optB88-vdW predicts that a neutral sulfur vacancy defect (Vac_S) (site 2 of 9) in a sheet of Hf1 S9 Se1 Sn4 (30-atom cell) has a theoretical largest eigenvalue gap in the neighborhood of the Fermi level of 0.380 eV and a theoretical HOMO-LUMO gap of 0.380 eV.

vdW-DF2 predicts that neutral aluminum on the nickel site (Al_Ni) (site 1 of 3) in Al6 Co1 Ni3 Ru2 (P3m1) (36-atom cell, from the pure elements) (remark: doubtful: it includes the strain energy of another functional's geometry) has a defect formation enthalpy ΔH_f of 1.81 eV.

WC predicts that tungsten substituting for gallium (W_Ga) in gallium(III) arsenide (1 in 16) has a net spin magnetic moment per cell of 1.074 μB and a maximum local spin moment of 0.582 μB.

SCAN predicts that silver substituting for palladium (Ag_Pd) (site 2 of 3) in La2 Pd4 Sb3 Sc1 (P4̄m2) (25% Ag) has a N(E) within ~0.4 eV of E_F of 0.426 states/eV per atom.

PBEsol predicts that BaTiV2O8 (C2/m) has a hole effective mass m_h* harmonically averaged over directions of 2.194 m_e, a modulus of rigidity (Hill average) of 28.82 GPa, an aggregate Young's modulus Y (VRH) of 73.34 GPa, a Poisson's ratio (Voigt–Reuss–Hill average) of 0.273 and an isotropic aggregate V_P of 4.941 km/s.

optB86b-vdW predicts that the (100) face of Al1 Ta1 Y1 (P4/nmm) (6.1 Å film) has a vacuum work function of 3.61 eV.

r2SCAN+SOC predicts that the (100) face of Ge1 Pt8 (I4/mmm) (4.1 Å film) has a vacuum work function of 5.14 eV.

PBEsol gives the (100) surface of WMo2Ge6 (Fmmm) (7.0 Å film) a specific surface energy of 1.93 J/m².

PBEsol predicts that the (112̄0) face of Mg1 Pb2 S5 Sn2 (R3m) (8.0 Å film) has a specific surface energy of 0.31 J/m².

HISS gives the (100) face of Pt1 Ru1 Sc1 Sn1 (I4̄m2) (4.3 Å film) a N(E) within ~0.2 eV of E_F of 0.243 states/eV per atom.

HSE12 predicts that the (0001) face of hcp tin (P6₃/mmc) (21.3 Å film) has a N(E) within ~0.2 eV of E_F of 0.486 states/eV per atom.

HSE06 predicts that CaGa2As2 (P63/mmc) has a theoretical largest eigenvalue gap in the neighborhood of the Fermi level of 0.441 eV and a theoretical HOMO-LUMO gap of 0.441 eV.

OFR2 predicts that Mo1 Si4 Ti1 (C2/m) has a theoretical bandgap energy of 0.00 eV.

r²SCAN predicts that a (100) film of Ba2Au5Ga (about 10 Å thick (on the ordered crystal's own axes)) has a vacuum work function of 3.87 eV.

PET-OMat-S (machine-learned potential) predicts that Cu substituting for Mg in BaCaMg (I4mm) (1 in 9) has a substitution energy E_sub of 0.32 eV.

r²SCAN gives Li substituting for Mg (4-fold site) in Mg5ZnGa2 (P63/mmc) (1 in 30) a length of lattice vector a of 4.598 angstrom, a unit-cell parameter c of 17.64 angstrom, an average of the 4 shortest interatomic distances from the doping site of 2.736 angstrom and a volumetric strain based on volume per atom of -0.292 %.